Computed values

According to r²SCAN+SOC, a Zr-for-Y substitution in tetragonal yttrium disilicide (1-in-10 replacement) (remark: doubtful: it includes the strain energy of another functional's geometry) has a substitutional energy of 1.0 eV.
According to DFT (PBEsol), the (110) face of Sc2NO in C2/c (9.5 Å thin film) has a γ_surf of 2.0 J/m².
At the r²SCAN+SOC level, the (001) face of Au5Ag2In3 in C2/c (10.3 Å thin film) shows a work function Φ of 4.5 eV.
According to vdW-DF3-opt1, Pt3Au in P4/mmm (remark: doubtful: it includes the strain energy of another functional's geometry) has a formation energy of 0.0 eV per atom.